Relaxed structures from a DFT study of Ga on As's site near the interface of Al2O3 on cation-terminated In0.5Ga0.5As(001)

They can include metastable forms and reference structures, such as a clean host or a free molecule. Learned potentials proposed many of the starting structures, and made any amorphous part.

A periodic cell (Al58As47Ga29H2In28O98, charge +2), relaxed in HSE06:
262
Lattice="11.849 0 0 0 11.7451 0 0.4268 0.5867 31.418" pbc="T T T"
In 0.493 0.126 0.03
In 6.534 5.636 0.007
Ga 9.117 3.153 0.079
O 7.88 10.599 0.116
Ga 2.662 3.319 0.196
In 11.458 6.642 0.261
In 6.169 0.084 0.443
Ga 2.944 9.204 0.836
Ga 8.991 9.293 0.817
As 4.418 4.746 1.516
As 10.301 4.736 1.641
As 7.677 1.832 1.664
As 7.562 7.477 1.734
As 1.698 1.693 1.805
As 1.569 7.521 1.841
As 10.572 10.802 1.867
As 4.461 10.665 2.002
In 0.086 3.252 3.09
In 5.968 3.298 3.068
Ga 9.055 0.39 3.211
Ga 3.152 6.127 3.155
Ga 8.941 6.1 3.211
In 6.045 8.994 3.246
In 0.115 9.178 3.318
Ga 3.049 0.408 3.363
As 1.728 4.673 4.603
As 7.669 10.567 4.618
As 4.501 1.842 4.719
As 10.357 1.878 4.708
As 7.588 4.659 4.678
As 4.382 7.642 4.707
As 10.343 7.606 4.665
As 1.718 10.645 4.795
In 6.077 0.283 6.105
Ga 3.106 3.31 6.126
In 0.169 6.176 6.072
In 6.051 6.195 6.101
Ga 9.005 9.107 6.108
In 11.918 0.387 6.182
Ga 8.96 3.244 6.175
Ga 3.085 9.162 6.171
As 7.618 1.752 7.649
As 4.48 4.744 7.593
As 10.385 4.761 7.613
As 1.703 7.688 7.569
As 7.624 7.667 7.597
As 4.464 10.611 7.624
As 10.35 10.582 7.61
As 1.75 1.866 7.688
Ga 3.113 6.269 8.982
Ga 8.961 0.248 9.084
Ga 3.069 0.287 9.097
In 11.745 3.087 9.067
In 6.015 3.248 9.08
Ga 8.961 6.179 9.056
In 6.035 9.121 9.076
In 11.95 9.111 9.054
Ga 1.987 4.731 10.477
As 7.622 4.712 10.545
As 4.475 7.629 10.535
As 10.362 7.608 10.524
As 1.666 10.573 10.54
As 10.298 1.67 10.642
As 4.394 1.789 10.566
As 7.617 10.544 10.573
Ga 3.028 9.05 11.924
Ga 8.936 3.225 12.017
In 6.031 6.15 12.045
In 6.04 0.294 12.054
Ga 8.946 9.034 12.06
In 11.927 11.948 12.097
Ga 2.976 3.039 12.18
In 11.744 6.192 12.224
As 4.37 4.653 13.444
As 4.386 10.496 13.362
As 7.601 1.805 13.507
As 1.691 7.598 13.489
As 10.301 10.464 13.519
As 1.583 1.716 13.607
As 10.304 4.574 13.603
As 7.63 7.566 13.575
Ga 3.079 11.947 14.827
Ga 8.974 0.28 14.923
In 5.989 9.139 14.904
In 5.934 3.176 15.022
Ga 3.047 6.092 14.96
Ga 8.977 6.074 15.111
In 11.789 8.954 15.071
In 11.912 3.212 15.192
As 1.584 10.647 16.239
As 7.439 10.759 16.323
As 4.495 1.458 16.357
As 4.501 7.554 16.368
As 10.35 1.567 16.525
As 7.596 4.542 16.53
As 1.759 4.706 16.521
As 10.381 7.416 16.694
Ga 2.906 9.021 17.44
Ga 8.757 9.106 17.513
Ga 3.067 2.894 17.669
In 6.4 6.447 17.828
In 0.412 0.474 18.05
Ga 8.849 2.803 18.034
O 1.521 7.994 18.169
In 6.092 0.38 18.334
In 0.518 6.183 18.369
O 7.371 8.164 18.389
O 1.607 2.114 18.591
O 7.846 1.478 18.943
O 4.342 3.329 18.951
H 9.602 3.752 19.005
O 2.842 10.005 19.09
O 8.765 10.156 19.117
O 3.374 6.014 19.518
O 4.346 0.699 19.597
Al 1.37 8.984 19.608
O 5.756 10.267 19.671
O 0.738 4.609 19.782
Al 4.579 4.828 19.81
O 6.068 5.826 19.794
Al 7.242 9.293 19.774
O 11.524 9.333 19.844
O 11.661 11.76 19.956
Al 1.166 2.94 20.096
Al 10.206 10.634 20.147
Al 4.059 10.786 20.16
O 11.81 6.941 20.464
Al 4.399 2.237 20.602
Al 8.031 1.467 20.777
O 11.474 2.493 20.818
O 6.295 2.2 20.904
Al 3.117 6.802 21.009
O 2.29 8.31 20.95
O 9.589 0.475 21.122
O 2.625 2.922 21.095
O 7.213 8.199 21.194
Al 0.479 5.501 21.27
Al 11.03 8.329 21.341
O 4.772 4.011 21.386
Al 6.22 6.703 21.371
O 9.606 9.511 21.396
O 8.591 3.089 21.5
Al 11.438 0.848 21.659
O 3.213 10.609 21.792
Al 6.734 3.677 21.922
O 7.366 11.923 21.936
Al 10.316 3.279 21.952
O 2.143 5.651 21.996
O 4.575 6.917 21.984
O 4.334 1.169 22.175
O 10.981 4.899 22.246
O 1.275 0.918 22.389
Al 3.091 4.075 22.45
O 6.955 5.427 22.357
O 9.926 7.378 22.468
Al 8.522 8.537 22.497
O 0.366 9.038 22.519
Al 2.183 9.239 22.47
Al 6.009 1.075 22.637
Al 9.002 11.488 22.823
Al 2.892 12.087 22.83
O 10.887 11.42 23.02
O 11.037 2.292 23.238
O 6.55 2.682 23.365
Al 10.305 6.029 23.505
O 1.63 3.741 23.61
O 2.912 8.091 23.628
O 4.184 4.75 23.699
O 8.58 9.949 23.661
Al 1.076 2.052 23.795
Al 3.835 6.554 23.812
O 7.629 7.678 23.83
Al 11.836 10.211 23.811
O 8.867 1.16 23.96
Al 7.303 5.979 24.045
O 1.825 10.325 24.05
O 8.975 5.171 24.242
O 6.203 0.455 24.394
O 2.825 1.279 24.36
O 11.786 6.356 24.44
Al 7.363 1.771 24.614
Al 1.215 5.106 24.73
O 5.31 6.802 24.739
Al 10.339 1.68 24.91
Al 8.204 8.933 25.096
Al 2.434 8.974 25.088
O 12.116 1.461 25.236
Al 5.064 4.66 25.247
O 6.825 4.778 25.247
O 11.056 9.552 25.236
O 2.663 5.936 25.252
O 6.386 9.543 25.401
O 9.504 7.558 25.543
Al 8.563 4.141 25.715
Al 11.436 7.77 25.701
O 10.265 3.361 25.779
Al 3.72 1.469 25.886
Al 5.427 8.155 25.895
Al 6.107 11.221 25.872
O 4.645 3.036 25.97
O 7.864 2.519 26.074
O 1.279 8.314 26.205
O 3.759 8.761 26.205
O 9.779 0.501 26.282
O 1.062 4.313 26.312
O 4.608 11.822 26.553
O 8.627 9.695 26.688
Al 10.318 10.506 26.694
Al 0.763 1.06 26.842
O 4.56 5.366 26.911
Al 2.646 5.113 27.02
O 2.419 1.495 27.123
Al 11.444 3.676 27.085
O 11.167 6.579 27.052
Al 9.404 6.655 27.051
O 6.6 7.474 27.087
O 12.121 11.186 27.057
O 6.975 12.056 27.218
O 8.753 5.044 27.256
Al 8.49 1.278 27.371
Al 2.629 8.105 27.588
Al 4.88 3.677 27.735
O 11.583 2.086 27.876
O 1.95 6.463 27.981
Al 7.665 8.836 28.03
Al 5.625 6.337 28.126
O 3.127 3.82 28.209
O 10.851 9.465 28.21
Al 12.139 6.217 28.442
O 4.195 7.576 28.398
Al 5.437 12.136 28.353
O 4.937 2.114 28.48
O 8.841 2.671 28.544
O 6.296 4.62 28.475
O 8.895 7.466 28.465
O 6.107 9.711 28.457
Al 12.236 10.433 28.612
Al 3.106 1.968 28.747
Al 8.038 4.221 28.716
O 11.768 4.51 28.68
O 1.983 9.541 28.679
O 9.248 12.058 28.826
O 3.738 11.919 29.141
Al 10.562 1.433 29.216
Al 10.024 8.482 29.449
Al 5.22 8.571 29.422
O 8.473 9.502 29.52
O 11.472 7.197 29.68
Al 3.051 10.486 29.742
O 11.769 11.793 29.713
O 6.191 7.111 29.755
Al 8.074 11.155 29.765
O 6.532 12.046 29.836
O 1.756 2.153 29.928
Al 0.653 3.547 30.002
O 8.332 4.752 30.441
O 10.906 2.695 30.566
O 4.2 9.392 30.575
H 4.181 3.303 30.676
O 1.494 4.662 31.058
O 10.483 8.817 31.177
O 2.169 10.803 31.233

A periodic cell (Al116As95Ga57H4In56O196, charge +2), relaxed in HSE06:
524
Lattice="11.849 11.7451 0 -11.849 11.7451 0 0.4268 0.5867 31.418" pbc="T T T"
In -5.331 5.631 0.013
In -11.361 11.861 0.043
In 0.484 11.867 0.042
In -5.32 17.379 0.012
Ga -2.751 3.14 0.084
O -3.999 10.578 0.115
O 7.869 10.585 0.115
Ga -2.749 14.889 0.088
Ga 2.665 3.318 0.218
Ga 2.657 15.078 0.208
In -0.413 6.617 0.262
In -0.407 18.363 0.267
In -5.707 11.81 0.446
In 6.155 11.809 0.447
Ga -8.921 9.185 0.836
Ga 2.93 9.189 0.833
Ga -2.884 9.274 0.817
Ga 8.979 9.277 0.819
As 4.404 4.753 1.51
As 4.394 16.506 1.515
As -1.583 4.73 1.653
As -4.316 7.464 1.74
As -4.196 13.555 1.656
As 7.661 13.558 1.661
As -1.577 16.474 1.657
As -4.297 19.207 1.74
As 1.56 7.489 1.815
As -10.152 13.415 1.814
As 1.69 13.435 1.799
As 1.557 19.242 1.837
As -1.307 10.789 1.854
As 10.557 10.786 1.866
As -7.412 10.647 2.01
As 4.445 10.648 2.001
In 0.066 3.231 3.079
In -5.905 15.027 3.062
In 0.063 14.978 3.101
In 5.935 15.024 3.056
Ga -2.95 6.091 3.233
Ga 3.134 6.113 3.165
In 6.03 8.978 3.249
Ga -2.818 12.117 3.217
Ga 9.039 12.113 3.217
Ga -2.936 17.836 3.243
Ga 3.119 17.849 3.189
In -5.837 8.973 3.264
In 0.092 9.143 3.276
In 0.095 20.895 3.312
Ga -8.825 12.118 3.395
Ga 3.028 12.138 3.361
As 1.708 4.649 4.599
As -4.21 10.547 4.622
As 7.654 10.547 4.621
As 1.701 16.389 4.623
As -1.509 1.864 4.704
As -4.322 4.648 4.681
As -7.499 7.623 4.731
As -1.546 7.611 4.652
As 4.368 7.623 4.714
As 1.69 10.6 4.738
As -7.367 13.57 4.721
As -1.528 13.605 4.701
As 4.482 13.572 4.71
As -4.307 16.379 4.685
As -1.523 19.341 4.676
As -10.143 10.579 4.815
In 0.129 6.169 6.034
Ga 3.082 3.285 6.135
In 6.021 6.173 6.134
Ga -2.88 9.097 6.132
Ga 8.984 9.092 6.127
Ga 3.075 9.177 6.146
In -5.796 12.008 6.122
In 6.061 12.016 6.104
In 0.056 12.087 6.134
In 0.118 17.881 6.102
In 0.053 0.346 6.166
Ga -2.93 3.231 6.154
In -5.869 6.151 6.154
Ga -8.806 9.094 6.246
Ga -2.907 14.988 6.188
Ga 3.051 14.982 6.153
As 1.632 7.731 7.511
As 4.415 4.724 7.643
As -1.52 4.773 7.569
As -4.265 7.641 7.608
As 7.613 7.637 7.615
As -7.405 10.584 7.644
As -1.537 10.592 7.596
As 4.452 10.595 7.626
As 10.341 10.568 7.62
As -4.257 13.486 7.646
As 1.68 13.514 7.618
As 7.611 13.484 7.644
As -1.499 16.449 7.613
As 4.4 16.44 7.638
As 1.666 19.343 7.646
As 1.754 1.807 7.679
In -0.176 3.023 8.895
Ga 3.006 6.334 8.912
Ga -2.919 6.167 9.076
In -5.85 9.086 9.116
In 6.02 9.099 9.081
In 0.072 9.154 9.052
Ga -2.876 12.032 9.109
Ga 8.953 11.985 9.094
Ga 3.056 12.054 9.074
In -5.838 14.974 9.109
In 0.079 14.969 9.092
In 5.991 14.958 9.083
Ga -2.856 17.914 9.076
Ga 3.041 17.889 9.108
In 0.061 20.82 9.087
Ga -8.767 12.006 9.151
As -4.255 4.702 10.547
Ga 2.112 4.677 10.495
As -1.516 7.638 10.508
As 4.422 7.585 10.544
As 1.662 10.585 10.534
As -10.187 10.538 10.556
As -4.231 10.537 10.568
As 7.605 10.537 10.591
As 10.326 13.441 10.643
As -7.416 13.494 10.6
As -1.498 13.487 10.576
As 4.408 13.506 10.568
As -4.221 16.447 10.55
As 1.658 16.451 10.568
As -1.504 19.348 10.581
As 4.421 19.334 10.576
Ga 3.028 9.08 11.925
Ga 8.957 9.033 12.043
In 6.032 12.058 12.022
Ga -2.85 14.988 12.023
Ga 3.027 14.988 12.006
Ga 8.934 14.984 12.014
Ga 3.01 20.781 11.996
In 6.046 6.138 12.058
In -5.817 6.157 12.08
Ga -2.897 9.069 12.057
In -5.776 12.036 12.056
In 0.09 12.027 12.067
In 11.953 11.953 12.103
In 0.094 17.901 12.086
Ga 3.008 3.09 12.155
In -0.159 6.35 12.285
As -7.439 10.504 13.372
As 4.395 10.513 13.363
As 4.434 4.638 13.496
As 1.729 7.615 13.514
As -1.511 10.5 13.497
As 10.304 10.481 13.515
As -4.203 13.555 13.498
As 1.654 13.572 13.49
As 7.612 13.551 13.502
As -1.484 16.406 13.548
As 4.415 16.411 13.493
As 1.634 1.723 13.593
As -1.509 4.586 13.582
As -4.188 7.577 13.579
As -4.213 19.323 13.577
As 1.666 19.388 13.564
Ga -8.747 11.958 14.836
Ga 3.074 12.028 14.763
In -5.847 9.138 14.903
In 5.991 9.147 14.89
Ga -2.847 12.038 14.916
Ga 8.985 12.038 14.911
Ga 3.086 6.082 14.974
In -5.849 14.928 15.027
In 5.96 14.95 15.012
Ga 3.055 17.867 14.958
Ga -2.842 6.078 15.112
In -0.033 9.001 15.063
In 0.09 14.984 15.1
Ga -2.826 17.814 15.082
In -0.04 20.737 15.073
In 0.1 3.206 15.161
As 1.61 10.7 16.217
As -4.394 10.771 16.315
As 7.443 10.77 16.317
As 4.517 13.22 16.343
As 1.592 22.423 16.259
As 4.513 7.571 16.379
As -7.314 13.218 16.358
As 4.516 19.312 16.384
As 1.77 4.706 16.522
As 10.368 13.332 16.513
As -1.466 13.355 16.491
As -4.197 16.293 16.541
As 7.634 16.285 16.54
As 1.765 16.453 16.505
As -1.438 7.444 16.684
As -1.459 19.191 16.687
Ga 2.91 9.053 17.421
Ga 2.912 20.78 17.438
Ga -3.081 9.12 17.502
Ga 8.76 9.118 17.506
Ga 3.082 14.657 17.649
Ga -8.761 14.643 17.659
In -5.429 6.454 17.816
In -5.425 18.195 17.812
In -11.423 12.239 18.043
In 0.415 12.253 18.025
Ga -2.967 14.565 18.025
Ga 8.874 14.566 18.03
O 1.536 8.012 18.163
O 1.54 19.737 18.176
In 0.514 6.202 18.345
In -5.742 12.138 18.318
In 6.097 12.143 18.307
In 0.499 17.937 18.326
O -4.451 8.165 18.393
O 7.379 8.172 18.391
O 1.628 2.127 18.596
O 1.629 13.87 18.591
O -3.983 13.239 18.939
O 7.857 13.24 18.939
H -2.209 3.731 19.029
O -7.495 15.082 18.957
O 4.353 15.082 18.951
H -2.201 15.471 19.028
O -8.997 10.008 19.102
O 2.849 10.024 19.088
O -3.07 10.165 19.117
O 8.772 10.164 19.121
O 3.386 6.021 19.521
O 3.4 17.77 19.52
Al 1.385 9 19.599
O -7.487 12.45 19.606
O 4.362 12.454 19.601
Al 1.38 20.728 19.608
O -6.08 10.27 19.672
O 5.76 10.271 19.674
O 0.749 4.626 19.775
Al 4.595 4.84 19.806
Al -4.594 9.3 19.766
O -0.309 9.346 19.849
Al 7.246 9.303 19.767
O 0.75 16.372 19.769
Al 4.6 16.583 19.803
O -5.768 17.583 19.791
O 6.091 17.576 19.793
O -0.312 21.093 19.85
O -0.179 11.774 19.94
O 11.667 11.774 19.953
Al 1.18 2.959 20.089
Al -1.629 10.644 20.137
Al 10.216 10.643 20.14
Al 1.181 14.705 20.082
Al -7.776 10.792 20.156
Al 4.07 10.797 20.153
O -0.034 6.955 20.464
O -0.033 18.705 20.465
Al -7.439 13.994 20.594
Al 4.408 13.995 20.591
O -0.356 2.506 20.823
Al -3.802 13.225 20.765
Al 8.041 13.223 20.767
O -0.354 14.25 20.819
O 2.3 8.323 20.948
O -5.54 13.955 20.903
O 6.306 13.955 20.907
Al 3.127 6.814 21.006
Al 3.132 18.557 21.005
O 2.3 20.063 20.958
O 2.634 2.936 21.097
O -2.243 12.234 21.119
O 9.6 12.234 21.123
O 2.634 14.681 21.093
O -4.623 8.209 21.193
O 7.223 8.211 21.194
Al 0.487 5.514 21.261
Al -0.807 8.342 21.339
Al 0.491 17.262 21.254
Al -0.809 20.087 21.341
Al -5.616 6.712 21.364
Al 6.23 6.714 21.363
O -2.229 9.528 21.399
O -7.062 15.768 21.385
O 4.786 15.768 21.384
O -2.23 21.274 21.404
O -3.244 14.845 21.5
O 8.601 14.844 21.502
Al -0.395 12.597 21.638
Al 11.45 12.598 21.645
O -8.622 10.622 21.8
O 3.223 10.623 21.793
Al -1.522 3.287 21.947
O -4.467 11.936 21.93
O 7.377 11.934 21.933
Al -1.517 15.033 21.945
Al -5.103 15.434 21.915
Al 6.745 15.434 21.919
O 2.152 5.665 21.997
O 4.584 6.929 21.984
O 2.154 17.407 21.993
O 4.588 18.674 21.986
O -0.859 4.91 22.241
O -7.504 12.937 22.177
O 4.342 12.935 22.174
O -0.853 16.655 22.237
Al 3.101 4.086 22.445
O -10.566 12.672 22.387
O 1.284 12.672 22.385
Al 3.101 15.831 22.442
O -4.882 17.184 22.352
O 6.965 17.184 22.358
O -1.915 7.391 22.468
Al -3.317 8.55 22.493
O 0.376 9.045 22.523
Al 2.191 9.252 22.468
O -1.918 19.135 22.469
Al -3.32 20.295 22.494
O 0.375 20.792 22.524
Al 2.192 20.997 22.472
Al -5.825 12.836 22.623
Al 6.019 12.836 22.624
Al -2.832 11.496 22.812
Al 9.013 11.495 22.815
Al -8.943 12.108 22.821
Al 2.904 12.106 22.821
O -0.948 11.433 23.016
O 10.898 11.433 23.021
O -0.805 2.31 23.245
O -0.803 14.057 23.244
O -5.284 14.44 23.361
O 6.56 14.439 23.364
Al -1.537 6.036 23.498
Al -1.531 17.78 23.494
O 1.638 3.75 23.609
O 2.918 8.101 23.627
O 1.641 15.494 23.608
O 2.922 19.847 23.63
O 4.19 4.761 23.697
O -3.261 9.961 23.659
O 8.584 9.959 23.662
O 4.192 16.505 23.697
Al 1.078 2.061 23.791
Al 3.839 6.564 23.805
O -4.212 7.69 23.829
Al -0.006 10.221 23.81
Al 1.078 13.806 23.789
Al 3.845 18.309 23.804
O -4.216 19.432 23.83
Al -0.007 21.966 23.812
Al -4.54 5.99 24.045
O -2.97 12.91 23.957
O 8.876 12.909 23.959
Al -4.526 17.729 24.037
O 1.829 10.332 24.055
O 1.828 22.075 24.059
O -2.867 5.182 24.244
O -2.86 16.922 24.238
O -0.06 6.363 24.439
O -5.637 12.21 24.385
O 6.208 12.209 24.387
O -9.019 13.035 24.358
O 2.83 13.031 24.358
O -0.058 18.108 24.439
Al -4.474 13.522 24.604
Al 7.371 13.521 24.607
Al 1.219 5.112 24.728
O 5.305 6.809 24.745
Al 1.222 16.857 24.725
O 5.317 18.558 24.737
Al -1.503 13.432 24.907
Al 10.345 13.431 24.908
Al -3.639 8.943 25.091
Al 8.207 8.941 25.093
Al 2.436 8.98 25.087
Al 2.438 20.725 25.089
O 0.273 1.466 25.235
O -0.789 9.559 25.234
O 0.274 13.211 25.234
Al -6.778 16.426 25.244
Al 5.069 16.411 25.243
O -5.015 16.537 25.243
O 6.831 16.533 25.246
O 2.668 17.688 25.25
O -0.79 21.303 25.236
O 2.665 5.943 25.251
O -5.461 9.553 25.399
O 6.387 9.55 25.401
O -2.341 7.567 25.545
O -2.343 19.31 25.545
Al -3.282 4.147 25.713
Al -0.412 7.775 25.699
Al -3.28 15.892 25.713
Al -0.411 19.52 25.7
O -1.58 3.366 25.782
O -1.58 15.111 25.781
Al -6.419 8.165 25.893
Al 5.427 8.163 25.897
Al -5.738 11.233 25.863
Al 6.111 11.231 25.865
Al -8.125 13.228 25.882
Al 3.723 13.221 25.883
O -7.2 14.796 25.966
O 4.649 14.788 25.967
O -3.981 14.27 26.066
O 7.868 14.269 26.067
O 1.28 8.318 26.204
O 3.759 8.77 26.207
O 1.282 20.063 26.205
O 3.762 20.512 26.208
O 1.064 4.319 26.311
O -2.066 12.252 26.282
O 9.783 12.251 26.283
O 1.065 16.064 26.308
O -7.237 11.832 26.545
O 4.611 11.828 26.549
O -3.22 9.703 26.684
O 8.629 9.702 26.686
Al -1.528 10.512 26.692
Al 10.321 10.511 26.693
Al 0.767 1.063 26.841
Al 0.766 12.808 26.841
O 4.561 5.375 26.911
O 4.562 17.118 26.906
Al 2.648 5.119 27.016
O -0.68 6.579 27.049
Al -2.442 6.658 27.048
Al 2.649 16.864 27.014
Al -0.4 3.678 27.087
O -5.248 7.48 27.083
O 6.601 7.48 27.086
O 0.275 11.19 27.056
O -9.427 13.249 27.12
O 2.422 13.246 27.121
Al -0.399 15.423 27.084
O -0.679 18.327 27.051
Al -2.441 18.404 27.05
O 0.277 22.935 27.058
O -4.872 12.062 27.214
O 6.978 12.062 27.214
O -3.096 5.05 27.255
O -3.095 16.795 27.254
Al -3.358 13.03 27.369
Al 8.492 13.031 27.37
Al 2.63 8.11 27.587
Al 2.631 19.853 27.587
Al -6.97 15.429 27.731
Al 4.88 15.427 27.731
O -0.267 2.085 27.874
O -0.268 13.832 27.872
O 1.951 6.468 27.98
Al -4.182 8.841 28.025
Al 7.667 8.84 28.027
O 1.952 18.211 27.979
Al 5.626 6.343 28.127
Al 5.626 18.087 28.123
O 3.128 3.827 28.207
O -0.995 9.466 28.208
O 3.129 15.571 28.203
O -0.994 21.21 28.208
Al -6.413 12.143 28.347
Al 0.292 6.218 28.44
O 4.196 7.581 28.396
Al 5.438 12.142 28.35
Al 0.293 17.963 28.442
O 4.196 19.323 28.398
O -2.954 7.47 28.46
O -5.742 9.712 28.455
O 6.108 9.713 28.456
O -6.915 13.864 28.474
O 4.936 13.864 28.477
O -3.015 14.423 28.536
O 8.83 14.422 28.538
O -5.554 16.37 28.471
O 6.294 16.37 28.47
O -2.953 19.214 28.463
Al 0.389 10.435 28.611
Al 0.391 22.177 28.611
O -0.075 4.509 28.682
O 1.986 9.546 28.675
Al -8.745 13.72 28.749
Al 3.104 13.721 28.748
Al -3.812 15.972 28.715
Al 8.034 15.972 28.716
O -0.08 16.255 28.677
O 1.988 21.288 28.676
O -2.604 12.067 28.831
O 9.25 12.066 28.829
O -8.111 11.922 29.137
O 3.739 11.924 29.139
Al -1.281 13.176 29.218
Al 10.574 13.17 29.22
Al -1.827 8.483 29.447
Al -6.628 8.572 29.422
Al 5.221 8.575 29.422
Al -1.824 20.227 29.448
O -3.373 9.51 29.507
O 8.477 9.508 29.51
O -0.377 7.197 29.675
Al -8.795 10.489 29.743
Al 3.051 10.492 29.742
O -0.079 11.793 29.711
O -0.375 18.941 29.678
O -0.077 23.533 29.714
O -5.657 7.112 29.752
O 6.19 7.113 29.755
Al -3.781 11.159 29.765
Al 8.075 11.158 29.765
O -5.324 12.05 29.83
O 6.532 12.048 29.831
O 1.747 2.148 29.919
O 1.746 13.9 29.918
Al 0.651 3.543 30.01
Al 0.647 15.293 30.006
O -3.528 4.75 30.442
O -3.525 16.497 30.441
O -0.949 2.692 30.564
O -7.648 9.393 30.574
O 4.199 9.395 30.57
O -0.95 14.441 30.563
H -7.689 15.017 30.686
H 4.158 15.044 30.676
O 1.492 4.651 31.072
O 1.486 16.415 31.056
O -1.389 8.796 31.18
O -9.686 10.793 31.228
O 2.162 10.798 31.229
O -1.377 20.549 31.178
